{"compound": "Lu5Si3/Si (111) interface", "method": "r2SCAN with HSE06 band edges", "Φ_Bn [eV]": 0.177, "Φ_Bp [eV]": 0.942}
{"compound": "VH2 (111) on a MgO (100) substrate", "method": "r2SCAN+rVV10 with HSE06 band edges", "remark": "this method failed a lab check: a barrier's change between two metals on one substrate", "Φ_Bn [eV]": 4.08, "Φ_Bp [eV]": 2.61}
{"compound": "TiAl (110) on a MgSb2O6 (101) substrate, lattice match 3", "method": "r2SCAN+rVV10 with HSE06 band edges", "remark": "this method failed a lab check: a barrier's change between two metals on one substrate", "Φ_Bn [eV]": -0.113, "Φ_Bp [eV]": 3.39}
{"compound": "film of W (110) on Ta2O5 (111)", "method": "r2SCAN+rVV10 with HSE06 band edges", "Φ_Bn [eV]": 1.09, "measured": "W on Ta2O5: Schottky barrier for electrons 1.32 eV (assuming tunnelling mass 0.5 m0; PECVD film, thin WO2.9 layer at interface, Fowler-Nordheim tunnelling)"}
{"compound": "Zn (0001) on a SrSb2O6 (11-20) substrate", "method": "r2SCAN+rVV10 with HSE06 band edges", "remark": "this method failed a lab check: a barrier's change between two metals on one substrate", "Φ_Bn [eV]": 0.845, "Φ_Bp [eV]": 4.01}
{"compound": "La2BiO2 (101) on a CaAl4O7 (110) substrate", "method": "r2SCAN+rVV10 with HSE06 band edges", "remark": "this method failed a lab check: a barrier's change between two metals on one substrate", "Φ_Bn [eV]": 1.74, "Φ_Bp [eV]": 4.13}
{"compound": "W (111) contact to ML WSe2", "method": "r2SCAN+rVV10 with HSE06 band edges", "remark": "this method failed a lab check: a barrier's change between two contacts, against spectra", "Φ_Bn [eV]": 0.684, "Φ_Bp [eV]": 1.07}
{"compound": "Th (111) on a CaTa4O11 (11-20) substrate", "method": "r2SCAN+rVV10 with HSE06 band edges", "remark": "this method failed a lab check: a barrier's change between two metals on one substrate", "Φ_Bn [eV]": 0.543, "Φ_Bp [eV]": 4.41}
{"compound": "LaS (100) on a cubic ZnS (110) substrate", "method": "r2SCAN+rVV10 with HSE06 band edges", "remark": "this method failed a lab check: a barrier's change between two metals on one substrate", "Φ_Bn [eV]": 0.637, "Φ_Bp [eV]": 2.77}
{"compound": "Ag (110) on a Ca3SnO (110) substrate", "method": "r2SCAN+rVV10 with HSE06 band edges", "remark": "this method failed a lab check: a barrier's change between two metals on one substrate", "Φ_Bn [eV]": 0.708, "Φ_Bp [eV]": -0.468}
{"compound": "PdSi (101) on a cubic ZnS (110) substrate, lattice match 2", "method": "r2SCAN+rVV10 with HSE06 band edges", "remark": "this method failed a lab check: a barrier's change between two metals on one substrate", "Φ_Bn [eV]": 1.73, "Φ_Bp [eV]": 1.67}
{"compound": "Nb(110) on LaAlO3(10−10) (rhombohedral perovskite structure)", "method": "r2SCAN+rVV10 with HSE06 band edges", "Φ_Bn [eV]": 1.30}
{"compound": "TaSi2/Si (100) interface", "method": "r2SCAN with HSE06 band edges", "Φ_Bn [eV]": 0.571, "Φ_Bp [eV]": 0.548, "measured": "TaSi2 on Si: Schottky barrier for electrons 0.59 eV (n-type, highest reported value), Schottky barrier for holes 0.715 eV (p-type Si, C-V)"}
{"compound": "WSi2/Si (110) interface", "method": "r2SCAN with HSE06 band edges", "Φ_Bn [eV]": 0.573, "Φ_Bp [eV]": 0.546, "measured": "WSi2 on Si: Schottky barrier for electrons 0.65 eV (n-type, silicide contact), Schottky barrier for holes 0.43 eV (p-type)"}
{"compound": "Pt (100) on a PbCl2 (100) substrate", "method": "r2SCAN+rVV10 with HSE06 band edges", "remark": "this method failed a lab check: a barrier's change between two metals on one substrate", "Φ_Bn [eV]": 2.01, "Φ_Bp [eV]": 2.24}
{"compound": "Cu (111) on a MgF2 (110) substrate", "method": "r2SCAN+rVV10 with HSE06 band edges", "remark": "this method failed a lab check: a barrier's change between two metals on one substrate", "Φ_Bn [eV]": 2.95, "Φ_Bp [eV]": 6.68}
{"compound": "MoP (0001) on a MgCl2 (0001) substrate, lattice match 2", "method": "r2SCAN+rVV10 with HSE06 band edges", "remark": "this method failed a lab check: a barrier's change between two metals on one substrate", "Φ_Bn [eV]": 0.744, "Φ_Bp [eV]": 6.26}
{"compound": "Mo (111) on a GeSe (100) substrate", "method": "r2SCAN+rVV10 with HSE06 band edges", "remark": "this method failed a lab check: a barrier's change between two metals on one substrate", "Φ_Bn [eV]": 0.476, "Φ_Bp [eV]": 0.856}
{"compound": "TaAs (001) on a PdS2 (001) substrate", "method": "r2SCAN+rVV10 with HSE06 band edges", "remark": "this method failed a lab check: a barrier's change between two metals on one substrate", "Φ_Bn [eV]": 0.573, "Φ_Bp [eV]": 0.333}
{"compound": "Fe (110) on an YScO3 (001) substrate", "method": "r2SCAN+rVV10 with HSE06 band edges", "remark": "this method failed a lab check: a barrier's change between two metals on one substrate", "Φ_Bn [eV]": 2.10, "Φ_Bp [eV]": 4.20}
{"compound": "Fm-3m Pt(110) on I4/mmm SnF4(001), fit 2", "method": "r2SCAN+rVV10 with HSE06 band edges", "remark": "this method failed a lab check: a barrier's change between two metals on one substrate", "Φ_Bn [eV]": 0.0788, "Φ_Bp [eV]": 5.46}
{"compound": "NiSi2/BeTe (110) interface", "method": "r2SCAN with HSE06 band edges", "remark": "this method failed a lab check: a barrier's change between two contacts on one III–V crystal; this method failed a lab check: a barrier's change between two nitrides or other such compounds on Si or Ge", "Φ_Bn [eV]": 1.74, "Φ_Bp [eV]": 0.665}
{"compound": "film of Rh (001) on ZnF2 (100)", "method": "r2SCAN+rVV10 with HSE06 band edges", "Φ_Bn [eV]": 2.11}
{"compound": "Au/InGaAs2 (110) interface", "method": "r2SCAN with HSE06 band edges", "remark": "this method failed a lab check: a barrier's change between two contacts on one III–V crystal; this method failed a lab check: a barrier's change between two nitrides or other such compounds on Si or Ge", "Φ_Bn [eV]": 0.174, "Φ_Bp [eV]": 0.345}
{"compound": "Re (0001) contact to ML MoTe2", "method": "r2SCAN+rVV10 with HSE06 band edges", "remark": "this method failed a lab check: a barrier's change between two contacts, against spectra", "Φ_Bn [eV]": 0.590, "Φ_Bp [eV]": 0.786}
{"compound": "Fm-3m YH2(110) on Fm-3m MgO(100)", "method": "r2SCAN+rVV10 with HSE06 band edges", "remark": "this method failed a lab check: a barrier's change between two metals on one substrate", "Φ_Bn [eV]": 1.94, "Φ_Bp [eV]": 4.75}
{"compound": "FeCo (110) on a MgO (100) substrate, lattice match 2", "method": "r2SCAN+rVV10 with HSE06 band edges", "remark": "this method failed a lab check: a barrier's change between two metals on one substrate", "Φ_Bn [eV]": 3.32, "Φ_Bp [eV]": 3.37}
{"compound": "Cr2AlC (0001) on a GaS (0001) substrate", "method": "r2SCAN+rVV10 with HSE06 band edges", "remark": "this method failed a lab check: a barrier's change between two metals on one substrate", "Φ_Bn [eV]": 0.601, "Φ_Bp [eV]": 1.68}
{"compound": "ZrGe2 on In2AsP(001)", "method": "r2SCAN with HSE06 band edges", "remark": "this method failed a lab check: a barrier's change between two contacts on one III–V crystal; this method failed a lab check: a barrier's change between two nitrides or other such compounds on Si or Ge", "Φ_Bn [eV]": 0.0353, "Φ_Bp [eV]": 0.715}
{"compound": "I4/mmm Pt2Si(112) on Pnma CaZrO3(100)", "method": "r2SCAN+rVV10 with HSE06 band edges", "remark": "this method failed a lab check: a barrier's change between two metals on one substrate", "Φ_Bn [eV]": 1.73, "Φ_Bp [eV]": 3.90}
{"compound": "In (110) on a SrMg2Bi2 (10-11) substrate", "method": "r2SCAN+rVV10 with HSE06 band edges", "remark": "this method failed a lab check: a barrier's change between two metals on one substrate", "Φ_Bn [eV]": 0.712}
{"compound": "Mo2N (001) on a BaZrO3 (100) substrate", "method": "r2SCAN+rVV10 with HSE06 band edges", "remark": "this method failed a lab check: a barrier's change between two metals on one substrate", "Φ_Bn [eV]": 0.996, "Φ_Bp [eV]": 3.68}